Computed values

Q: What does HSE06+D3(BJ) give for a Si atom occupying a C lattice site (Si_C) in Br2CY2 in R-3m (1-in-7 replacement)?
A: The calculated largest gap near EF is 1.195 eV and the calculated E_LUMO − E_HOMO is 1.195 eV.

Q: What does PBEsol give for a Li atom occupying a Cu lattice site (Li_Cu) (8-fold site) in Ca2Cu3MgSn4 in C222 (1-in-9 replacement)?
A: The a-axis lattice constant is 6.143 Å, the b is 6.160 Å, the c is 11.59 Å, the mean distance between the dopant and its 8 nearest neighbours is 2.974 Å and the relative variation of the volume per atom is 1.284 %.

Q: What does DD-r2SCANH give for NbO5V in P-1?
A: The calculated bandgap energy is 3.02 eV.

Task: estimate the PBEsol result for the (010) surface of Pd6AuSb2 in C2/m (8.3 Å film).
Answer: calculated bandgap energy 0.00 eV

Task: estimate the r²SCAN result for Cd4Cu6PdPt in R-3m.
Answer: atomic volume 15.2 A^3/atom

Q: What does r2SCAN+rVV10 give for the (010) surface of In2Al3As5 in Cm (6.2 Å film)?
A: The valence band maximum below the vacuum level is 5.45 eV.

Q: What does r2SCAN+D3(BJ) give for a neutral I-on-Cl antisite in NbCl2I2 in Immm (40-atom cell)?
A: The mean outward displacement of first-shell atoms from the defect site is 0.112 Å and the maximum host-atom displacement is 0.114 Å.

Task: estimate the optPBE-vdW result for a neutral Cu interstitial (Cu_i) in Al3Cu2Sr in Cmcm (supercell size: 24 atoms).
Answer: N(E) within ~0.4 eV of EF 0.241 states/eV per atom

Q: What does vdW-DF-cx give for a neutral Rb vacancy in Rb2Cd2OSe2 in C2/m (28-atom cell, from the pure elements) (remark: doubtful: it includes the strain energy of another functional's geometry)?
A: The formation energy E_f is 3.84 eV.

Task: estimate the r2SCAN+SOC result for a P atom occupying a Se lattice site (P_Se) (site 2 of 4) in ordered Cd0.625Hg0.375S0.5Se0.5 in R3m (1-in-12 replacement) (remark: doubtful: it includes the strain energy of another functional's geometry).
Answer: substitutional energy 1.40 eV

Task: estimate the optB88-vdW result for a neutral S vacancy (V_S) (next to 1 Ta and 2 Zr) in S8TaZr3 in R-3m (supercell size: 24 atoms).
Answer: N(E) within ~0.4 eV of EF 0.410 states/eV per atom

Q: What does PBEsol give for the (1 1 0) surface of Ag3Ti2 in P4/nmm (7.1 Å thick layer)?
A: The magnetic moment is 0.28 Bohr magnetons per atom.

Task: estimate the HSE06 result for ZnTe in Pmmn.
Answer: calculated bandgap energy 2.14 eV
When ZnTe (cubic, F-43m) is measured, the band gap is 2.25 eV (300 K).

Task: estimate the N12 result for a neutral Co vacancy (V_Co) (next to 4 Co, 1 Ir and 7 Ni) in Co6IrNi5 in Cmmm (36-atom supercell, elemental reference states) (remark: doubtful: it includes the strain energy of another functional's geometry).
Answer: formation energy E_f 1.87 eV

Q: What does PET-MAD-S 1.6 (machine-learned potential) give for the (11-20) surface of AuHfZn4 in P6/mmm (8.6 Å thick layer)?
A: The surface energy per unit area is 1.40 J m⁻².

Q: What does r²SCAN give for the (100) surface of MgHgS2 in Pna21 (7.1 Å film)?
A: The valence band maximum below the vacuum level is 6.34 eV.